Calculated properties

We ran r²SCAN on the (112) TaNiAs surface (space group #62) (nonmagnetic calculation) and found that its surface energy is 1.32 J/m2.

When the (0001) facet of SbO2 (antimony dioxide) (space group #187) is calculated with r²SCAN, the surface energy is 0.23 J/m2.